Calculated properties

We ran r2SCAN on silver at a Σ = 19 (331)[1-10] symmetrical tilt boundary in an fcc copper bicrystal (Cu substitutional site, 2.3 Å off the boundary plane, 1 solute/1.11 nm²) (remark: this method missed its lab check) and found that its solute binding energy relative to a substitutional site in bulk Cu, negative if bound is -0.31 eV.
We ran RPBE on Co at the coincidence interface of Cu(111) with Ru(0001) (one solute atom per 0.72 nm², matched at 13:12 surface cells, rotated by 16.1°, Ru strained by -2.7% and -2.7%) (remark: not checked against measurements; an idealized interface, with no sites tried inside the Ru) and found that its lowest segregation energy, referenced to a substitutional site in bulk Cu (negative values favour segregation) is -0.22 eV.
When Cl at the coincidence interface of Cu(001) with TiN(001) (one solute atom per 0.83 nm², matched at 13:9 surface cells, rotated by 33.7°, TiN strained by 1.5% and 1.5%) is calculated with r2SCAN (remark: not checked against measurements; an idealized interface, with no sites tried inside the TiN), the lowest segregation energy, referenced to a substitutional site in bulk Cu (negative values favour segregation) is -1.84 eV.
We ran r2SCAN on interfacial Zr in the Cu(111)/Ta-TaN(0001) coincidence interface (Ta-terminated TaN, WC structure type) (substitution at the most open Cu site, coverage one solute per 0.66 nm², 4 and 3 surface cells matched, relative rotation 30°, TaN strained -0.6% and -0.6%) (remark: not checked against measurements; an idealized interface, with no sites tried inside the TaN) and found that its solute binding energy relative to a substitutional site in bulk Cu, negative if bound is -0.26 eV.
When In at the coincidence interface between Cu(111) and bcc Ta(110) (substituting on the most open Cu site, one solute atom per 0.78 nm², matched at 14:10 surface cells, rotated by 10.2°, Ta strained by 3.1% and -2.7%) is calculated with r2SCAN (remark: not checked against measurements; an idealized interface, with no sites tried inside the Ta), the solute binding energy relative to a substitutional site in bulk Cu, negative if bound is -0.30 eV.
When Mn segregated to the coincidence interface between Cu(111) and N-terminated wurtzite AlN(000-1) (substitutional at the Cu site under greatest compression, 0.72 nm² per solute, 13:9 supercell matching, rotation 13.9°, in-plane strain in AlN of -2.2% and -2.2%) is calculated with r2SCAN (remark: not checked against measurements; an idealized interface, with no sites tried inside the AlN), the solute binding energy relative to a substitutional site in bulk Cu, negative if bound is -0.13 eV.
We ran r2SCAN on Ge segregant at the coincidence interface between Cu(111) and β-Si3N4(0001) (substitution at the most open Cu site, coverage one solute per 0.50 nm², 9 and 1 surface cells matched, relative rotation 0°, Si3N4 strained -0.3% and -0.3%) (remark: not checked against measurements; an idealized interface, with no sites tried inside the Si3N4) and found that its solute binding energy relative to a substitutional site in bulk Cu, negative if bound is -0.30 eV.